Calculated properties

Crystal & Symmetry & Functional & Heat of formation [eV atom⁻¹] \\
\hline
Hf₃NbO₈ (hafnium niobium oxide) & Cmmm, no. 65 & MACE-MPA-0 (machine-learned potential) & -3.4 \\